{"compound": "ScAgSe2", "space_group": "P-3m1", "system": "(10-10) surface, 6.7 Å film", "method": "DFT-r2SCAN", "surface energy [J/m²]": 0.6}
{"compound": "Lu2SnGeO7", "space_group": "Imma, #74", "method": "DFT-HSE06", "median energy of the optical transitions [eV]": 11.20}
{"compound": "ScGaO3", "space_group": "R-3", "method": "DFT-PBEsol", "theoretical band gap [eV]": 4.2}
{"compound": "NiNb2S6", "space_group": "C2/m, #12", "system": "freestanding sheet, 1-layer", "method": "DFT (LDA)", "work function [eV]": 5.8}
{"compound": "BaSr2RhO5", "space_group": "Immm, #71", "method": "rVV10+SOC", "net magnetic moment [μB per atom]": 0.0}
{"compound": "BaFe2Al9", "space_group": "P6/mmm", "system": "Pt substituting for Fe, 1 in 4", "method": "DFT (LDA)", "density of states within about 0.4 eV of the Fermi level [states/eV per atom]": 0.405}
{"compound": "breyite (CaSiO3)", "space_group": "P-1", "system": "Hf substituting for Ca (site 2 of 3), 1 in 6", "method": "DFT-PBEsol", "remark": "doubtful: the moment doesn't fit the electron count, so bands are partly filled on this k-mesh", "theoretical widest gap near the Fermi level [eV]": 3.842, "theoretical gap between filled and empty levels [eV]": 0.000}
{"compound": "CaMg2N2", "space_group": "P-3m1, #164", "system": "point defect As_N, 1 of 18 replaced", "method": "DFT-r2SCAN", "lattice constant a [Å]": 3.578, "lattice constant c [Å]": 6.145, "mean distance from the doped site to its 4 nearest neighbours [Å]": 2.470, "change in volume per atom [%]": 4.207}
{"compound": "ScHfCoZn", "space_group": "P4mm", "system": "(110) surface, 9.0 Å film", "method": "DFT-HSE06", "density of states within about 0.2 eV of the Fermi level [states/eV per atom]": 0.425, "spin polarisation near the Fermi level [%]": 31.70, "largest spin moment on one atom [μB]": 1.750}
{"compound": "Hg3S2Se", "space_group": "Cmc21, #36", "method": "DFT-r2SCAN", "lattice constant a [Å]": 12.76, "lattice constant b [Å]": 7.360, "lattice constant c [Å]": 6.946, "density [g/cm³]": 7.584, "mean distance to the nearest neighbour [Å]": 2.584, "shortest distance between two atoms [Å]": 2.564}
{"compound": "Zn2Ga2Al3", "space_group": "P-1", "system": "neutral Al vacancy (next to 6 Al, 2 Ga and 4 Zn), 28-atom cell, from the pure elements", "method": "PET-OMat-S (machine-learned potential)", "remark": "doubtful: it relaxed to a cell whose proportions differ from the given one's by over 8%", "formation energy [eV]": 0.2}
{"compound": "TlGeSbBr6", "space_group": "P312", "system": "(11-20) surface, 7.1 Å film", "method": "HISS", "remark": "doubtful: the cells may differ in a second way, such as a distortion that only some of them made, so their differences needn't come from the stated change", "theoretical band gap [eV]": 3.6}
{"compound": "Fe3PtNi4", "space_group": "I4/mmm, #139", "system": "neutral point defect V_Ni, supercell of 32 atoms", "method": "DFT-r2SCAN", "density of states within about 0.4 eV of the Fermi level [states/eV per atom]": 0.585, "spin polarisation near the Fermi level [%]": -52.96, "net spin moment of the cell [μB]": 49.49, "largest spin moment on one atom [μB]": 3.204}
{"compound": "V4GaGeC2", "space_group": "P-6m2, #187", "system": "(11-20) surface plane, film 4.4 angstroms in thickness", "method": "DFT-HSE06", "remark": "doubtful: it includes the strain energy of another functional's geometry", "surface energy [J/m²]": 2.5}
{"compound": "Ca2Cu3AlGe4", "space_group": "P-4m2, #115", "system": "neutral point defect Cu_Ge (site 1 of 3), supercell of 30 atoms", "method": "DFT-r2SCAN", "remark": "doubtful: the result may have an error that comes from the set-up or the analysis", "mean outward shift of the defect site's first shell of neighbours [Å]": 0.035}
{"compound": "FeCo2Ge2", "space_group": "Pmma, #51", "system": "point defect Sb_Ge (9-fold site), 25% Sb doping", "method": "DFT (LDA)", "density of states within about 0.4 eV of the Fermi level [states/eV per atom]": 0.993, "spin polarisation near the Fermi level [%]": -32.54, "net spin moment of the cell [μB]": 4.801, "largest spin moment on one atom [μB]": 2.046}